Task: estimate the PET-MAD-S 1.6 (machine-learned potential) result for AuCd<sub>5</sub>Ga<sub>4</sub> (R-3m).
Answer: heat of formation 0.07 eV per atom

Q: What does r2SCAN+rVV10 give for Ta<sub>2</sub>Nb<sub>3</sub>Pt (Cmmm)?
A: The heat of formation is -0.24 eV per atom.